Formula; Symmetry; Case; Method; min. optical phonon freq. at Γ (imag. as negative) [cm^-1]
BaSrAlGe; Amm2; -; PBEsol; 78.59
cubic Cs3SeO4F; P-43m; on the lattice of Cs3TeO4F; r2SCAN; 25.55